Calculated properties

r²SCAN gives Cu6Zn6Sn (#71) an interband ε2 at 0.5 eV of 120, an interband ε2 at 0.75 eV of 105, an interband ε2 at 1 eV of 83, an interband ε2 at 1.25 eV of 74, an interband ε2 at 1.5 eV of 50 and an interband ε2 at 2 eV of 21. r²SCAN gives Ag6GaAl (#123) an interband ε2 at 0.5 eV of 40, an interband ε2 at 0.75 eV of 34, an interband ε2 at 1 eV of 21, an interband ε2 at 1.25 eV of 16, an interband ε2 at 1.5 eV of 16 and an interband ε2 at 2 eV of 6.9. r²SCAN predicts that Ti2WPt (#123) has an interband ε2 at 3 eV of 13 and an interband ε2 at 5 eV of 14. r²SCAN predicts that SrMg3Si3 (#63) has an interband ε2 at 0.5 eV of 14, an interband ε2 at 0.75 eV of 13, an interband ε2 at 1 eV of 5.3, an interband ε2 at 1.25 eV of 6.0, an interband ε2 at 1.5 eV of 7.0 and an interband ε2 at 2 eV of 12. r²SCAN predicts that Sc2V2C3 (#12) has an interband ε2 at 3 eV of 11 and an interband ε2 at 5 eV of 10. r²SCAN predicts that BaMg5Ag2 (#71) has an interband ε2 at 0.5 eV of 100, an interband ε2 at 0.75 eV of 55, an interband ε2 at 1 eV of 33, an interband ε2 at 1.25 eV of 21, an interband ε2 at 1.5 eV of 16 and an interband ε2 at 2 eV of 10. r²SCAN predicts that Zr2V3Ru (#166) has an interband ε2 at 0.5 eV of 71, an interband ε2 at 0.75 eV of 59, an interband ε2 at 1 eV of 41, an interband ε2 at 1.25 eV of 45, an interband ε2 at 1.5 eV of 49 and an interband ε2 at 2 eV of 33. r²SCAN gives SrCu5In2 (#71) an interband ε2 at 3 eV of 7.2 and an interband ε2 at 5 eV of 4.3. r²SCAN gives Zr2VZn (#123) an interband ε2 at 0.5 eV of 70, an interband ε2 at 0.75 eV of 45, an interband ε2 at 1 eV of 30, an interband ε2 at 1.25 eV of 23, an interband ε2 at 1.5 eV of 20 and an interband ε2 at 2 eV of 19. r²SCAN predicts that SrCuZn2 (#160) has an interband ε2 at 0.5 eV of 61, an interband ε2 at 0.75 eV of 28, an interband ε2 at 1 eV of 17, an interband ε2 at 1.25 eV of 12, an interband ε2 at 1.5 eV of 8.8 and an interband ε2 at 2 eV of 8.2. r²SCAN predicts that Pd3Au4Zn2 (Immm) has an interband ε2 at 3 eV of 9.0 and an interband ε2 at 5 eV of 5.2. r²SCAN gives Sr3Mg4Ga4 (#71) an interband ε2 at 3 eV of 11 and an interband ε2 at 5 eV of 3.5. r²SCAN gives FeCo2Zn (P4/mmm) an interband ε2 at 3 eV of 15 and an interband ε2 at 5 eV of 5.0. r²SCAN predicts that Sc5AgZn4 (#123) has an interband ε2 at 0.5 eV of 33, an interband ε2 at 0.75 eV of 17, an interband ε2 at 1 eV of 11, an interband ε2 at 1.25 eV of 16, an interband ε2 at 1.5 eV of 19 and an interband ε2 at 2 eV of 14. r²SCAN predicts that SrIr2Ga2B (#123) has an interband ε2 at 0.5 eV of 13, an interband ε2 at 0.75 eV of 11, an interband ε2 at 1 eV of 13, an interband ε2 at 1.25 eV of 23, an interband ε2 at 1.5 eV of 13 and an interband ε2 at 2 eV of 16. r²SCAN gives La2Ga3 (Cmcm) an interband ε2 at 3 eV of 12 and an interband ε2 at 5 eV of 9.3. r²SCAN gives La3Cu7Si4 (#12) an interband ε2 at 0.5 eV of 56, an interband ε2 at 0.75 eV of 36, an interband ε2 at 1 eV of 26, an interband ε2 at 1.25 eV of 28, an interband ε2 at 1.5 eV of 26 and an interband ε2 at 2 eV of 18. r²SCAN predicts that Mg4Rh2AgAu (#166) has an interband ε2 at 0.5 eV of 81, an interband ε2 at 0.75 eV of 21, an interband ε2 at 1 eV of 14, an interband ε2 at 1.25 eV of 14, an interband ε2 at 1.5 eV of 13 and an interband ε2 at 2 eV of 9.7. r²SCAN predicts that YPtSn3 (I4mm) has an interband ε2 at 0.5 eV of 36, an interband ε2 at 0.75 eV of 38, an interband ε2 at 1 eV of 38, an interband ε2 at 1.25 eV of 37, an interband ε2 at 1.5 eV of 33 and an interband ε2 at 2 eV of 33. r²SCAN predicts that Y8P3OS4 (#166) has an interband ε2 at 3 eV of 3.3 and an interband ε2 at 5 eV of 5.5. r²SCAN+rVV10 gives LaTe (#194) an interband ε2 at 3 eV of 4.9 and an interband ε2 at 5 eV of 8.8. r²SCAN predicts that Y3ScAl8 (#156) has an interband ε2 at 0.5 eV of 72, an interband ε2 at 0.75 eV of 42, an interband ε2 at 1 eV of 35, an interband ε2 at 1.25 eV of 25, an interband ε2 at 1.5 eV of 21 and an interband ε2 at 2 eV of 28. r²SCAN predicts that CeEuN2 (R-3m) has an interband ε2 at 0.5 eV of 19, an interband ε2 at 0.75 eV of 12, an interband ε2 at 1 eV of 8.1, an interband ε2 at 1.25 eV of 6.4, an interband ε2 at 1.5 eV of 3.7 and an interband ε2 at 2 eV of 6.4. r²SCAN predicts that Pd5GaAs (#123) has an interband ε2 at 0.5 eV of 14, an interband ε2 at 0.75 eV of 30, an interband ε2 at 1 eV of 54, an interband ε2 at 1.25 eV of 60, an interband ε2 at 1.5 eV of 40 and an interband ε2 at 2 eV of 32.